{"compound": "thermal atomic layer deposition of Ti5Si3 from TiCl4 followed by SiH4 on the mixed Si/Ti-terminated Ti5Si3(0001) surface", "system": "doses: 10 Pa for 2 s then 100 Pa for 10 s, with 5 s purges", "method": "a mean-field microkinetic model on RPBE//rev-vdW-DF2 (worse than guessing on published processes)", "remark": "this model missed its lab check; some by-products' volatility is assumed; etching; that may be false, as this functional puts deposition too far uphill; the amount may depend on the film's assumed reach; etching may be this functional's error", "net number of Si atoms deposited per unit area per cycle at 400 °C [atoms/nm²]": -5.6, "net number of Ti atoms deposited per unit area per cycle at 400 °C [atoms/nm²]": -9.4}
{"compound": "thermal TiSi2 ALD with TiF4 in the first half-cycle and Si2H6 in the second, on the Si termination of C49-TiSi2(021) (a < c < b)", "system": "doses: 10 Pa for 2 s then 100 Pa for 10 s, with 5 s purges", "method": "a mean-field microkinetic model on r²SCAN+rVV10//rev-vdW-DF2 (worse than guessing on published processes)", "remark": "this model missed its lab check; some by-products' volatility is assumed; no growth of TiSi2; that may be false, as this functional puts deposition too far uphill", "net number of Si atoms deposited per unit area per cycle at 100 °C [atoms/nm²]": 0.00, "net number of Ti atoms deposited per unit area per cycle at 100 °C [atoms/nm²]": 0.00, "net number of Si atoms deposited per unit area per cycle at 200 °C [atoms/nm²]": 0.097, "net number of Ti atoms deposited per unit area per cycle at 200 °C [atoms/nm²]": 0.049}